Simulation summary

We ran DFT (PBEsol) on tetragonal MgCo4Ge6 (001) [I-42m] (8.6 Å thick layer) and found that its E_vac − E_F is 4.94 eV.

When NbWSnS6 [Cm] is calculated with rVV10, the DOS within ~0.2 eV of E_F is 0.412 states/eV per atom.

When monoclinic Na5NpO6 [C2/m] is calculated with hybrid DFT (HSE06), the calculated widest gap in the density of states around E_F is 3.300 eV and the calculated gap between the highest occupied and lowest unoccupied levels is 3.300 eV.

We ran DFT (r2SCAN) on tetragonal La2Sb (100) [I4/mmm] (4.6 Å thick layer) and found that its E_vac − E_F is 2.73 eV.

When a N substitutional on O (3-fold site) in monoclinic ScIn2AlO6 [C2/m] (1/24 substitution) is calculated with hybrid DFT (HSE06), the unit-cell parameter a is 9.303 Å, the unit-cell parameter b is 5.460 Å, the lattice parameter c is 5.167 Å, the average of the 3 shortest interatomic distances from the doping site is 2.126 Å and the ΔV_atom/V_atom is 0.749 %.

We ran DFT (PBEsol) on Br substituting for Se in Y8BiTe4Se3 [R-3m] (1 in 6) and found that its substitution energy E_sub is 1.53 eV.

We ran r²SCAN+rVV10 on tetragonal TiIrO4 (110) [I41md] (9.3 Å thick layer) and found that its ionization potential (IP) is 6.76 eV.

We ran OFR2 on Hf3Pt2NiAl3 [P-62m] and found that its DOS within ~0.4 eV of E_F is 0.349 states/eV per atom.

When a neutral N vacancy in Ti2SnN [P63/mmc] (32-atom cell, from the pure elements) is calculated with SCAN+rVV10 (remark: doubtful: it includes the strain energy of another functional's geometry), the E_f is 4.20 eV.

When Ti substituting for W (site 2 of 2) in monoclinic WO3 [P21/c] (1 in 8) is calculated with DD-PBE0 (remark: doubtful), the calculated widest gap in the density of states around E_F is 1.988 eV. As measured, undoped WO3 (P21/c) has a band gap of 2.8 eV (approximate).

When rock-salt yttrium monosulfide (001) (10.9 Å thick layer) is calculated with DFT (r2SCAN), the surface energy σ is 0.71 J m-2.

We ran DFT (PBEsol) on tetragonal Rh3Pd (100) [I4/mmm] (3.8 Å thick layer) and found that its surface energy σ is 2.52 J m-2.

We ran DFT (r2SCAN) on a neutral As-on-Ti antisite in TiCrAs [P-62m] (27-atom cell) (remark: doubtful) and found that its DOS within ~0.4 eV of E_F is 0.580 states/eV per atom, its spin polarization around the Fermi energy is -7.76 %, its net magnetic moment of the simulation cell (spin only) is 7.194 μB and its maximum local spin moment is 2.363 μB.

We ran SOGGA on monoclinic SnWMoSeS5 [Cm] and found that its DOS within ~0.4 eV of E_F is 0.224 states/eV per atom.

We ran DFT (PBEsol) on monoclinic CoNi2 (001) [C2/c] (12.0 Å thick layer) and found that its net spin moment is 1.00 μB/atom.

When a neutral Ca-on-Ta antisite defect in tetragonal CaTaNO2 [I4/mcm] (40-site supercell) is calculated with DFT (PBEsol), the calculated widest gap in the density of states around E_F is 1.755 eV and the calculated gap between the highest occupied and lowest unoccupied levels is 0.000 eV. In the lab, undoped CaTaNO2 (perovskite, Pnma) shows an optical gap of 2.4 eV (powder, from absorption onset wavelength, diffuse reflectance).